Calculated properties

| Formula | Space group | Case | Functional | Remark | Result |
|---|---|---|---|---|---|
| m-hafnium(IV) oxide | - | $\mathrm{Sr_{Hf}}$-$\mathrm{Ti_{Hf}}$ pair, charge -1, spin 1/2, about C1 symmetry, nucleus: O with 3 Hf at 2.05 to 2.12 Å, 2.68 Å from the atom with the most spin | HSE06 | this charge is never the stable one; the sign means little, as η is near 1 | e²qQ/h for ¹⁷O 0.69 MHz; EFG asymmetry (V$_{xx}$ − V$_{yy}$)/V$_{zz}$ 0.99 |
| monoclinic ZrO2 | P21/c | Pd on Zr's site, charge -3, spin 1/2, about C1 symmetry, nucleus: O with 3 Zr at 2.12 to 2.17 Å and 1 Pd at 2.26 Å, 2.26 Å from the atom with the most spin | PBEsol on HSE06 geometries | the sign means little, as η is near 1 | e²qQ/h for ¹⁷O 1.41 MHz |
| HfZrO4 | Pc | W on Hf's site next to interstitial H, polar orthorhombic phase, Hf and Zr in alternate (001) planes, charge 0, spin 1/2, about C1 symmetry, nucleus: O with 1 W at 2.12 Å, 2 Zr at 2.16 to 2.30 Å and 1 Hf at 2.26 Å, 2.12 Å from the atom with the most spin | HSE06 | the sign means little, as η is near 1 | e²qQ/h for ¹⁷O -1.91 MHz; EFG asymmetry (V$_{xx}$ − V$_{yy}$)/V$_{zz}$ 0.98 |